Calculations on an In substitutional on Hf in hafnia (HfO2) (Pca2_1) (charge 0, spin 1/2, about C1 symmetry, nucleus: O with 1 In at 2.07 Å and 2 Hf at 2.08 to 2.14 Å, 2.91 Å from the atom with the most spin) with DD-PBE0 on HSE06 geometries (remark: a lower, rearranged state exists; the electron may be partly the host's own) yield a ¹⁷O isotropic hyperfine coupling constant of -3.93 MHz, an anisotropic ¹⁷O hyperfine coupling constant b (A∥ = a + 2b) of -5.15 MHz, a ¹⁷O quadrupolar coupling constant CQ of -3.31 MHz and a net spin within the atom's Voronoi cell of 0.028 electrons.

With r²SCAN on HSE06 geometries, we obtain for an Y–N defect pair (Y_Al–N_O) in alpha-aluminum oxide (R-3c) (charge 0, spin 1/2, about C1 symmetry, nucleus: O with 4 Al at 1.86 to 1.97 Å, 2.62 Å from the atom with the most spin) (remark: in a test radical the isotropic part was over 25% off the all-electron value) a ¹⁷O isotropic hyperfine coupling constant of -11.0 MHz and an anisotropic ¹⁷O hyperfine coupling constant b (A∥ = a + 2b) of -6.74 MHz.

With DD-PBE0 on HSE06 geometries, we obtain for Ga on Zr's site next to a vacancy of O in monoclinic ZrO2 (P21/c) (charge 0, spin 1/2, on the O site with 3 Zr at a mean 2.09 Å, about C1 symmetry, nucleus: O with 3 Zr at 2.06 to 2.17 Å, 4.58 Å from the atom with the most spin) (remark: this charge is never the stable one) a ¹⁷O isotropic hyperfine coupling constant of -11.5 MHz, an anisotropic ¹⁷O hyperfine coupling constant b (A∥ = a + 2b) of -4.94 MHz, a ¹⁷O quadrupolar coupling constant CQ of 1.67 MHz and a net spin within the atom's Voronoi cell of 0.056 electrons.